DFT results

Bromine substituting for selenium (site 2 of 2) in Mo2SSe2Te (P3m1, #156) (12.5% Br substitution) was studied in rev-vdW-DF2, where its a-axis lattice constant equals 3.334 angstrom, its c-axis length equals 13.12 angstrom, its average distance from the impurity site to the 3 nearest atoms equals 2.671 angstrom and its change in cell volume per atom equals 0.614 %. Within DFT (r2SCAN), zinc substituting for gold in fluorite-type gold dialuminide (1/16 substitution) is found to have an a-axis lattice constant of 6.004 angstrom, an average distance from the impurity site to the 8 nearest atoms of 2.573 angstrom and a change in cell volume per atom of -0.285 %. Within DFT (r2SCAN), Si2GeN4 (P21/m, #11) is found to have an a-axis lattice constant of 7.724 angstrom, a b of 2.961 angstrom and a c-axis length of 7.768 angstrom. Within DFT-PBEsol, MgZn2O3 (Cmc21, #36) is found to have an a-axis lattice constant of 9.739 angstrom, a b of 5.623 angstrom, a c-axis length of 5.196 angstrom, a ρ of 4.740 g/cm^3, an average distance from each atom to its closest neighbor of 1.970 angstrom and a shortest interatomic distance of 1.967 angstrom. Ga substituting for Ge in PtPdGeSi (P21/m) (1 in 8) was studied in DFT-PBE, where its a-axis lattice constant equals 5.744 angstrom, its b equals 3.589 angstrom, its c-axis length equals 6.196 angstrom, its average distance from the impurity site to the 8 nearest atoms equals 2.707 angstrom and its change in cell volume per atom equals -0.333 %. ordered TiCl1.5Br1.5 (Cm, #8) was studied in PBE+D3(BJ), where its a-axis lattice constant equals 6.070 angstrom, its b equals 10.66 angstrom, its c-axis length equals 6.507 angstrom, its ρ equals 3.690 g/cm^3, its average distance from each atom to its closest neighbor equals 2.446 angstrom and its lattice angle β of the conventional cell equals 109.2 deg. Within DFT (LDA), lead substituting for aluminum (next to 1 As and 3 P) in Al3P2As (Imm2, #44) (1/15 substitution) is found to have an a-axis lattice constant of 3.932 angstrom, a b of 11.77 angstrom, a c-axis length of 5.550 angstrom, an average distance from the impurity site to the 4 nearest atoms of 2.678 angstrom and a change in cell volume per atom of 2.491 %. Within DFT-PBE, ordered Ta1.5Nb0.5O5 (Amm2, #38) is found to have an a-axis lattice constant of 7.211 angstrom, a b of 7.196 angstrom and a c-axis length of 9.532 angstrom. TiTaCN (R3m, #160) was studied in DFT-PBEsol, where its a-axis lattice constant equals 3.065 angstrom, its c-axis length equals 15.06 angstrom, its ρ equals 10.36 g/cm^3, its average distance from each atom to its closest neighbor equals 2.149 angstrom and its shortest interatomic distance equals 2.119 angstrom. Copper substituting for zinc in SnZnTe2 (R3m, #160) (1/7 substitution) was studied in r²SCAN+D3(BJ), where its a-axis lattice constant equals 4.258 angstrom, its c-axis length equals 24.64 angstrom, its average distance from the impurity site to the 4 nearest atoms equals 2.508 angstrom and its change in cell volume per atom equals -2.101 %. Within DFT (r2SCAN), HfSn3S8 (R3m, #160) is found to have an a-axis lattice constant of 14.77 angstrom and a c-axis length of 18.04 angstrom. Potassium substituting for barium (site 1 of 3) in Ba5SrO6 (C2/m, #12) (1/10 substitution) was studied in DFT-PBEsol, where its a-axis lattice constant equals 20.02 angstrom, its b equals 3.854 angstrom, its c-axis length equals 6.675 angstrom, its average distance from the impurity site to the 6 nearest atoms equals 2.845 angstrom and its change in cell volume per atom equals -1.069 %.